Simulation summary

gas-phase reaction of MoCl$_4$ with GeH$_4$ giving the oxidative-addition product MoH(GeH$_3$)Cl$_4$
functional: transition-state theory with Eckart tunneling on PBE0-D3(BJ)//ωB97X-D3(BJ)
remark: the same calculation in ωB97M-V missed its lab check on rates; part of the path wasn't followed, so the barrier may be higher; needs a change of spin, so may be far slower; may be far slower at low pressure; a path in another spin may be far faster
log10 of the rate constant in cm³ molecule⁻¹ s⁻¹ (100 °C, singlet path, high-pressure limit): -31.3
log10 of the rate constant in cm³ molecule⁻¹ s⁻¹ (200 °C, singlet path, high-pressure limit): -27.5
log10 of the rate constant in cm³ molecule⁻¹ s⁻¹ (300 °C, singlet path, high-pressure limit): -25.0
log10 of the rate constant in cm³ molecule⁻¹ s⁻¹ (400 °C, singlet path, high-pressure limit): -23.2

Mo3Al in Pm-3n, Ta migration by the vacancy mechanism, on Mo's site, paired with a vacancy of Mo
functional: optB86b-vdW on r²SCAN geometries
remark: not checked against measurements; an upper bound; activation energies built on it missed their lab check
migration barrier (along [100]): 3.56 eV
upper bound on the migration barrier (in all three dimensions): 3.58 eV
top of the highest hop in which the guest moves (above the lowest guest-vacancy pair): 3.37 eV

p(2×2) asymmetric-dimer reconstruction of clean Si(100), O atom (in ClMoO2; bonded to Mo, and to Si of the surface; one of 2 alike) of reacted MoO2Cl2 (split into ClMoO2 (on Si) and Cl (on Si)), areal coverage of 0.85 per square nanometer
functional: HSE06 ΔSCF on r²SCAN+rVV10 geometries
remark: not checked against measurements; other products may be lower
core-level O 1s binding-energy shift (relative to O bonded to Mo in gaseous MoO2Cl2): -2.83 eV

the reactant complex of the gas-phase protolysis TaCl5 + PH3 → Ta(PH2)Cl4 + HCl, singlet
functional: ωB97X-D3(BJ)
entropy at 298 K and 1 bar relative to the separated reactants: -145.3 J/(mol K)
total Hirshfeld charge on the first reactant's atoms: -0.26 e

the aqueous reaction SiF3(SiH2F) + H2O → SiH3F + SiF3(OH), undissociated molecules at 1 mol/L in pure water, no explicit solvent
functional: r²SCAN-D4/SMD//B3LYP-D4
remark: checked against only a few measurements
Gibbs energy of reaction at 25 °C: -134.2 kJ/mol

amorphous indium gallium zinc oxide with an atomic ratio of In:Ga:Zn = 5:1:6, O atom (neighbours Zn at 1.95 Å (which has 4 O), Zn at 2.07 Å (3 O), In at 2.24 Å (5 O), In at 2.30 Å (6 O); 2.66 Å from the defect) at an O vacancy with one H 2.7 Å away (charge 0; as H on metal; the missing O was bonded to 1 In and 3 Zn; the metals nearest to the vacant site are Zn at 1.9 Å, Zn at 2.0 Å, In at 2.2 Å, Zn at 2.2 Å and Zn at 3.1 Å)
functional: LAK on r²SCAN geometries
remark: a learned potential made the glass; it may ionize in a larger cell; this form is never the stable one in HSE06
net s spin on the atom (in its PAW sphere): 0.005 electrons
net p spin on the atom (in its PAW sphere): 0.026 electrons

(001) face of monoclinic HfO$_2$, reconstructed while bare and then modified by replacing O with 2 Cl at 2.8 per nm², recoil ejection of HfCl from the surface, kick along the outward surface normal applied to HfCl as a unit, bridging ligands included, 4 Hf-O, 1 Hf-Cl and 1 Cl-Hf surface bonds, Hf 3.39 Å beneath the topmost atom, 1.06 nm² supercell, T = 0 K
functional: r²SCAN
remark: on a coarse k-mesh that may miss the band edges
calculated band gap of the slab (before the kick): 4.29 eV

a single Cu adatom on one layer of pseudomorphic Co on Rh(111)
functional: GGA-PBEsol
remark: the added element's arrangement is assumed
energy change on exchange with a surface atom: 0.226 eV

dissociation of adsorbed Al(N(CH$_3$)$_2$)3Cl into adsorbed Al(N(CH$_3$)$_2$)3 and adsorbed Cl on Al/Cu-terminated η2-CuAl(001), indexed with b < c < a
functional: RPBE//rev-vdW-DF2
remark: this method puts whole depositions too far uphill
reaction energy (each species adsorbed separately): -0.23 eV

single N atom, free-standing graphene, 21.8° tilt grain boundary of 5- and 7-rings, in the landing configuration
functional: RPBE-D3(0) on r²SCAN+rVV10 geometries
remark: bonds of the sheet break open
net spin moment: 1 μB

gas-phase dissociative ionization e⁻ + Nb(O)Et3 → NbEt3⁺ + O + 2 e⁻
functional: ωB97M-V//ωB97X-D3(BJ)
remark: not checked against measurements
thermochemical threshold energy at 0 K: 13.19 eV

amorphous indium zinc oxide with an atomic In:Zn ratio of 1:3, O atom (bonded to 1 In and 3 Zn; 2.95 Å from the defect) at an O vacancy holding one H (charge +1; as H on metal; the missing O was bonded to 1 In and 3 Zn; nearest metals Zn at 1.8 Å, Zn at 2.0 Å, In at 2.4 Å, Zn at 2.5 Å and Zn at 3.0 Å)
functional: r²SCAN
remark: such values missed their lab check; a learned potential made the glass
quadrupole coupling C_Q of ¹⁷O: -2.48 MHz
field-gradient asymmetry η: 0.64

zirconium carbide (ZrC) in Fm$\bar{3}$m, chromium diffusion via vacancies, at a Zr lattice site with a paired Zr vacancy, rich limits bounded by the pure elements or by spontaneously forming vacancies, no competing compounds included
functional: optB86b-vdW on r²SCAN geometries
remark: the same calculation in r2SCAN missed its lab check; a lower path may be missing; diffusion in real samples may be far faster
activation energy of diffusion with equilibrium vacancies (Zr-rich): 11.30 eV
activation energy of diffusion with equilibrium vacancies (C-rich): 10.11 eV

aqueous Si–O bond cleavage by H2O, assisted by H$_3$PO$_4$, in the low-k organosilicate model cluster Si(CH$_3$)F$_2$-OSiH$_3$, 3 additional explicit H₂O, etchant at 1 mol L⁻¹, associative reaction path
functional: PBE0-D3(BJ)/SMD//B3LYP-D4
remark: this method missed its lab check
Gibbs energy of the reactant complex relative to the separated reactants (25 °C): 24.3 kJ/mol
Gibbs energy of the first transition state relative to the separated reactants (Si-O forms, 25 °C): 59.1 kJ/mol
Gibbs energy of the first intermediate relative to the separated reactants (adduct, 25 °C): 52.0 kJ/mol
Gibbs energy of the second intermediate relative to the separated reactants (adduct, 25 °C): 55.4 kJ/mol
Gibbs energy of the third transition state relative to the separated reactants (Si-O breaks and H transfer, 25 °C): 55.9 kJ/mol
Gibbs energy of the product complex relative to the separated reactants (25 °C): 29.8 kJ/mol

4H-silicon carbide, complex formed by phosphorus incorporated on the carbon sublattice and magnesium incorporated on the silicon sublattice (PC–MgSi), 4H, charge state 0, S = 1/2, C(k) and Si(k) sites, approx. Cs symmetry
functional: r²SCAN on HSE06 geometries
net spin on all the C atoms: 0.89 electrons
net spin on all the Mg atoms: 0.05 electrons
net spin on all the P atoms: 0.03 electrons
net spin on all the Si atoms: 0.03 electrons

In_As near the HfO$_2$/In-terminated InAs(001) interface, 1.1 Å into the InAs from interface 2, the lower cation-terminated (001) face of InAs against HfO2, at a site bonded to 4 In
functional: HSE
remark: one site in one model; includes a wider rearrangement of the stack; not converged with the cell's size; this method missed its lab check
effective correlation energy U (charge +3): -0.93 eV

amorphous In-Zn oxide (In:Zn = 1:5), Zn atom (bonded to 4 O; 2.27 Å from the defect) at interstitial H (charge +1; as a hydroxyl; nearest metals Zn at 2.3 Å, Zn at 2.4 Å, Zn at 2.5 Å, Zn at 2.5 Å and Zn at 2.8 Å)
functional: r²SCAN
remark: not checked against measurements; a learned potential made the glass; without the cell's charged background, about 0.2 eV higher per unit of positive charge; with the core hole its sign may differ
initial-state Zn 1s binding-energy shift (relative to its element's mean in the defect-free film): -0.20 eV
initial-state Zn 1s binding-energy shift (relative to the same atom without the defect): 0.06 eV

Cs_i in amorphous Si$_2$N$_2$O, charge state +1, averaged over the lowest-energy site in each cell
functional: r²SCAN
remark: a learned potential made the glass; the guest binds to a flaw of the glass in some cells
Bader charge of Cs: 0.86 e
net spin moment: 0.0 μB

H loss from SiHCl$_3$* to give SiCl$_3$* and H* on the Si-terminated (110) facet of Mo$_3$Si already carrying 11.8 N adatoms per nm², surface cell area 1.35 nm²
functional: harmonic transition-state theory on optB88-vdW//rev-vdW-DF2
remark: the same calculation in rev-vdW-DF2 missed its lab check on clean surfaces' barriers; the surface itself rearranges; the layer rearranges into a lower form than its reference; the layer has a lower arrangement that the search missed; counts from the reactant's rearranged layer; may include a further rebuilding of the surface
log10 of the forward rate constant in s⁻¹ (200 °C): 6.7
log10 of the forward rate constant in s⁻¹ (300 °C): 7.6
log10 of the forward rate constant in s⁻¹ (400 °C): 8.3

C in Fd-3m, Pd on C's site, in its lowest form at each charge
functional: DD-r²SCAN
lowest principal value of the elastic dipole (positive if it expands the crystal) (charge +1, Fermi level at the valence band top): 30.6 eV
middle principal value of the elastic dipole (positive if it expands the crystal) (charge +1, Fermi level at the valence band top): 30.6 eV
highest principal value of the elastic dipole (positive if it expands the crystal) (charge +1, Fermi level at the valence band top): 45.6 eV

C_i near the Al$_2$O$_3$/4H-SiC(0001) interface, 5.4 Å into the 4H-SiC from interface 2, the C face, (000-1), of 4H-SiC against Al2O3, bonded to 1 C + 2 Si at charge +2, bonded to 4 Si at charge -2, Fermi level at the VBM of 4H-SiC, against graphite
functional: HSE
remark: one site in one model; not checked against measurements
formation energy (charge +1): 4.73 eV
formation energy (charge 0): 6.31 eV

clean Pt(111), ordered monolayer of the phosphonic acid C12H27O3P (R-PO(OH)2 → RPO3H* + ½ H2, R = dodecyl), 4.28 molecules/nm², 2 per cell
functional: r²SCAN+rVV10 on rev-vdW-DF2 geometries
remark: not checked against measurements
reaction energy per molecule (from the uncoated surface and the gas, negative if favourable): -1.93 eV
work function of the uncoated surface: 5.84 eV

vapor-phase conversion of ScBr$_3$ and SiH$_2$I$_2$ into ScBr$_2$I and SiH$_2$BrI by exchange of ligands
functional: CCSD(T)//ωB97X-D3(BJ)
remark: not checked against measurements; its basis overbinds saddles with such heavy atoms, so the barrier is probably too low
activation enthalpy at 298 K (from separated reactants, singlet path): 7.6 kJ/mol

chlorine-passivated Si$_{0.5}$Ge$_{0.5}$(100)-2×1 surface (one Cl on each dimer atom), surface Si atom (bonded to 2 Si and Ge, and to O of the adsorbate; 3.4 Å below the adsorbate-free surface's top heavy atom) beside reacted O2 (split into 2 × O (on Si)), areal coverage of 0.82 per square nanometer
functional: r²SCAN ΔSCF on r²SCAN+rVV10 geometries
remark: one random arrangement of the alloy; other products may be lower
core-level Si 2p3/2 binding energy (from the vacuum level of the adsorbate-free surface, calibrated to one measured line): 106.01 eV
core-level Si 2p3/2 binding-energy shift (relative to the substrate's own line): 0.70 eV
initial-state part of the Si 2p3/2 shift (relative to the substrate's own line): 0.32 eV
final-state (screening) part of the Si 2p3/2 shift (relative to the substrate's own line): 0.38 eV